Task: estimate the transition-state theory on optB88-vdW//r²SCAN+rVV10 result for aniline adsorbed on bare NiAl(110) (0.92 nm² cell, gas at 10 Pa) (remark: not checked against measurements).
Answer: log10(θ) at adsorption-desorption equilibrium for the intact molecule, 250 °C, reactions ignored -3.9

Q: What does DD-PBE0 on HSE06 geometries give for the P-H pair (P_{Si}–H_{i}) in sinoite (Si2N2O) (charge -1, spin 1/2, about C1 symmetry, nucleus: Si with 3 N at 1.64 to 1.75 Å and 1 O at 1.65 Å, 4.1 Å from the atom with the most spin) (remark: this charge is never the stable one)?
A: The integrated spin magnetization in the atom's Voronoi volume is 0.008 electrons.

Task: estimate the LDA result for Y,Si-codoped polar orthorhombic (Pca2_1) ZrO2 with Y on 6.25% and Si on 3.12% of the cation sites and compensating vacancies on 1.56% of the O sites (zero external stress, random alloy modelled by one Zr29Y2SiO63 SQS).
Answer: one third of the trace of the static dielectric tensor at fixed strain 26.6, static dielectric tensor component ε_11 at fixed strain, with 1 along the long axis a 21.4, clamped static relative permittivity along b 27.0 and static relative permittivity ε_r along the polar c-axis at constant strain 31.5

Q: What does ωB97M-V/SMD//B3LYP-D4 give for the second transition state in the aqueous cleavage of the Ge-Si bond of GeH2(OH)-SiH3 (a cluster model of SiGe) by HF2⁻ (3 further explicit waters, etchant at 1 mol/L, direct path with no adduct; at this point: 2 H transfers)?
A: The IAO atomic charge at the Ge centre is 1.23 e and the IAO charge q(Si) of the leaving atom is -0.13 e.